First-principles data

Task: estimate the PBEsol result for the band of the bend of OH bonded to three La (the higher in wavenumber of 2 such; one mode per cell) at the reacting site before the step O-H* + SiMe3(NMe2) → O-SiMe3* + HNMe2 on hydroxylated hexagonal La2O3(0001) surface with 10.0 OH/nm² (in-plane cell area of 1.2 nm²) (remark: such values missed their lab check in r2SCAN+rVV10; one of several forms of this termination).
Answer: ω_harm 512 cm^-1

Q: What does r²SCAN give for the Mg-O pair (Mg_Si–O_i) in 4H-silicon carbide (space group No. 186) (4H polytype, charge +1, Cs symmetry, local vibrational mode: the only one, mainly a stretch of C-O)?
A: The harmonic vibrational wavenumber is 1256 cm^-1, the harmonic vibrational frequency with ¹⁸O substituted for ¹⁶O at the defect O atom is 1229 cm^-1 and the wavenumber ν̃ in the harmonic approximation (C-13 rather than C-12 at a site 1.33 Å away from the defect's O) is 1229 cm^-1.

Task: estimate the r²SCAN result for the B-S pair (B_Ge–S_Ge) in germanium (Ge) (at the measured lattice, charge +1, C3v symmetry, local vibrational mode: the 2nd highest of 2).
Answer: harmonic vibrational wavenumber 328 cm^-1, harmonic frequency calculated in the 64-atom host supercell with one k-point 332 cm^-1, mode wavenumber in the harmonic approximation (defect B as B-10 rather than B-11) 341 cm^-1 and vibrational frequency in the harmonic approximation with the defect's sulfur-32 replaced by sulfur-34 328 cm^-1

Q: What does r²SCAN+rVV10 give for the band of the Ge-H stretch of GeH bonded to Ge and two Si (one mode per cell) at the reacting site after the step SiH2* → SiH* + H* (bridging neighbouring atoms of two dimers in one row (Ge and Ge)) on otherwise clean Si(001) (2 × 1), top layer Ge (in-plane cell area of 2.4 nm²) (remark: the product may have lower forms)?
A: The ω_harm is 2061 cm^-1, the anharmonic wavenumber estimated from a Morse potential is 1980 cm^-1 and the ν̃_harm with H replaced by ²H is 1467 cm^-1.

Q: What does PBEsol give for Ta on W's site next to interstitial H in 2H-WSe2 (space group P63/mmc) (2H polytype, at the measured lattice, charge 0, C2v symmetry, local vibrational mode: the 3rd highest of 3)?
A: The harmonic vibrational wavenumber is 721 cm^-1.

Q: What does PBEsol at r²SCAN's lattice give for the Hf-H pair (Hf_Al–H_i) in θ-alumina (space group No. 12) (charge -1, Cs symmetry, local vibrational mode: the 2nd highest of 3)?
A: The harmonic frequency calculated in the 100-atom host supercell with one k-point is 1424 cm^-1.

Q: What does PBEsol give for the band of the Al-N stretch of N bonded to Al and two C (one mode per cell) at the reacting site after the step Hf(NMe2)4 → Hf(NMe2)3* + NMe2* on bare AlN(10-10) (0.9 nm² cell) (remark: the product may have lower forms; less sure, as it couples to atoms that were held)?
A: The ω_harm is 588 cm^-1.

Q: What does PBEsol give for the band of the Si-O stretch of O bonded to Ga and Si (mixed with the Ga-O stretch of O bonded to Ga and Si; one mode per cell) at the reacting site before the step Ga-O-H* + HfCl4 → Ga-O-HfCl3* + HCl (earlier: GaMe3 binds at O-H and loses Me as CH4, then H2O replaces the grafted group's Me with OH, releasing CH4 (twice)) on Q³ α-cristobalite SiO2(101) surface (4.9 SiOH nm⁻²) (in-plane cell area of 1.6 nm²) (remark: such values missed their lab check in r2SCAN+rVV10; another conformer than in r2SCAN+rVV10)?
A: The ω_harm is 1045 cm^-1.

Q: What does HSE06 at r²SCAN's lattice give for the Si-vacancy pair (Si_Ga–V_Ga) in gallium phosphide (GaP) (charge 0, Cs symmetry, local vibrational mode: the 3rd highest of 4) (remark: the ground state's spin is unsure)?
A: The harmonic frequency calculated in the 64-atom host supercell with one k-point is 450 cm^-1.

Task: estimate the PBEsol result for the band of the Al-C stretch of CH3 bonded to Al and Ru (mixed with the Al-O stretch of O bonded to Al and three Ru; the higher in wavenumber of 2 such; one mode per cell) at the reacting site after the step AlMe3 → AlMe2* + Me* on O/Ru(0001) at θ = 1/4 ML, hcp hollow sites, (2×2) (in-plane cell area of 1.0 nm²) (remark: such values missed their lab check in r2SCAN+rVV10; the product may have lower forms).
Answer: ω_harm 551 cm^-1

Task: estimate the r²SCAN result for the Mg-H pair (Mg_Ti–H_i) in antiferrodistortive strontium titanate (charge -1, Cs symmetry, local vibrational mode: the 3rd highest of 3, a bend or wag of H across its bond to O) (remark: the perfect host has unstable modes in r2SCAN).
Answer: harmonic vibrational wavenumber 972 cm^-1

Q: What does rev-vdW-DF2 give for the band of the bend of SH bonded to Si and Zn (mixed with the rock of CH3 bonded to Si; the higher in wavenumber of 2 such; one mode per cell) at the reacting site after the step S-H* + SiMe3(NMe2) → S-SiMe3* + HNMe2 on one-third dissociated H2S monolayer on zinc-blende ZnS(110) (one molecule per surface Zn, fragments SH and H) (in-plane cell area of 1.2 nm²) (remark: the product may have lower forms)?
A: The ω_harm is 648 cm^-1.

Task: estimate the RPBE at r²SCAN's lattice result for the Be-O pair (Be_Ga–O_As) in gallium arsenide (GaAs) (charge 0, C3v symmetry, local vibrational mode: the highest of 3, 2-fold degenerate).
Answer: harmonic frequency calculated in the 64-atom host supercell with one k-point 586 cm^-1

Q: What does rev-vdW-DF2 give for the band of the antisymmetric N-H stretch of NH2 bonded to Hf and N (one mode per cell) at the reacting site after the step N-HfCl3* + N2H4 → N-HfCl2(NHNH2)* + HCl (earlier: HfCl4 binds at N-H and loses Cl as HCl) on β-Si3N4(0001) surface terminated with 6.0 NH2 and 6.0 NH per nm² (in-plane cell area of 1.5 nm²) (remark: such values missed their lab check in r2SCAN+rVV10; the product may have lower forms)?
A: The ω_harm is 3387 cm^-1.

Task: estimate the PBEsol result for the band of the symmetric N-C stretch of CH3 bonded to N (one mode per cell) at the reacting site after the step SiMe3(NMe2) → SiMe3* + NMe2* on Mo(110), with half a layer of O in threefold hollows (2×1) (1.1 nm² cell) (remark: such values missed their lab check in r2SCAN+rVV10; the product may have lower forms).
Answer: ω_harm 920 cm^-1

Q: What does PBEsol give for the band of the C-C stretch of CH bonded to two C (mixed with the bend of CH bonded to two C; bend of CH bonded to two C and two Co; the 3rd highest in wavenumber of 4 such; one mode per cell) at the reacting site after the step aniline → NHPh* + H* (aniline dissociates at a bond to H) on adsorbate-free Co(0001) (in-plane cell area of 0.8 nm²) (remark: such values missed their lab check in r2SCAN+rVV10; the product may have lower forms)?
A: The ω_harm is 963 cm^-1.

Task: estimate the HSE06-D3(BJ) result for the band of the symmetric C-H stretch of CH3 bonded to Si (2 modes per cell) at the reacting site after the step SiMe3(NMe2) → SiMe3* + NMe2* on bare MgO(100) (1.4 nm² cell) (remark: such values missed their lab check in r2SCAN+rVV10; the product may have lower forms).
Answer: harmonic band position averaged over modes with intensities as weights 3037 cm^-1

Q: What does PBEsol give for the band of the W-F stretch of F bonded to W (mixed with the W-O stretch of OH bonded to Ga and W; skeletal bend at W bonded to five F and two O; the 3rd highest in wavenumber of 3 such; one mode per cell) at the reacting site before the step O-WF5* + H2O → O-WF4(OH)* + HF (earlier: WF6 binds at O-H and loses F as HF) on a-InGaZnO4 surface at a coverage of 6.9 OH/nm² (in-plane cell area of 1.2 nm²) (remark: such values missed their lab check in r2SCAN+rVV10; one small patch, and a learned potential made the glass)?
A: The ω_harm is 472 cm^-1.

Task: estimate the r²SCAN+rVV10 result for the band of the antisymmetric W-C stretch of C bonded to O and three W (mixed with the skeletal bend at C bonded to O and three W; the lower in wavenumber of 2 such; one mode per cell) at the reacting site after the step Mo(CO)6 → Mo(CO)5* + CO* on adsorbate-free W(110) (in-plane cell area of 1.1 nm²) (remark: such values missed their lab check in r2SCAN+rVV10; the product may have lower forms).
Answer: ω_harm 359 cm^-1

Q: What does r²SCAN+rVV10 give for the band of the bend of OH bonded to Si (mixed with the Si-O stretch of OH bonded to Si; motion of the slab's own bonds; 2 modes per cell) at the reacting site after the step O-H* + SiMe3(NMe2) → O-SiMe3* + HNMe2 on Si0.5Ge0.5(100) with OH at each dimer's Si site and H at its Ge site, arranged on alternate sides of the dimer row (in-plane cell area of 1.2 nm²) (remark: one random arrangement of the alloy; the product may have lower forms)?
A: The harmonic band position averaged over modes with intensities as weights is 902 cm^-1 and the ν̃_harm with H replaced by ²H is 778 cm^-1.

Task: estimate the PBEsol result for the band of the antisymmetric Mo-F stretch of F bonded to Mo (one mode per cell) at the reacting site after the step O-H* + MoF6 → O-MoF5* + HF on hydroxylated (-111) surface of monoclinic HfO2 with 2.3 terminal OH/nm² and 2.3 bridging OH/nm² (in-plane cell area of 1.3 nm²) (remark: such values missed their lab check in r2SCAN+rVV10; other bonds also changed, which the equation doesn't show; the product may have lower forms).
Answer: ω_harm 633 cm^-1

Task: estimate the RPBE at r²SCAN's lattice result for the C-La pair (C_O–La_Hf) in HZO (HfZrO4) (space group No. 7) (polar orthorhombic phase, Hf and Zr in alternate (001) planes, charge -1, at a 4-fold site of O, C1 symmetry, local vibrational mode: the only one, an asymmetric Zr-C-Hf stretch) (remark: its lab check passed, but had no case like this).
Answer: harmonic vibrational wavenumber 851 cm^-1

Q: What does RPBE at r²SCAN's lattice give for the Mg-N pair (Mg_In–N_O) in cubic indium oxide (charge +1, C1 symmetry, local vibrational mode: the highest of 2, mainly a stretch of O-N) (remark: its lab check passed, but had no case like this)?
A: The harmonic vibrational wavenumber is 993 cm^-1.

Task: estimate the HSE06 at r²SCAN's lattice result for the N-H pair (N_O–H_i) in cubic yttrium oxide (space group No. 206) (charge 0, C1 symmetry, local vibrational mode: the 3rd highest of 3, a bend or wag of H across its bond to N).
Answer: harmonic vibrational wavenumber 729 cm^-1

Q: What does RPBE at r²SCAN's lattice give for the Mg-H pair (Mg_C–H_i) in diamond (carbon) (charge -1, Cs symmetry, local vibrational mode: the highest of 4, mainly a stretch of C-H) (remark: may depend on the cell's size and k-points; rough, as the stretch pulls hard on its neighbours)?
A: The harmonic vibrational wavenumber is 3509 cm^-1.